DFT (r2SCAN) gives VF2Cl2 [P2/c, monoclinic] a net spin moment of 0.2 Bohr magnetons per atom.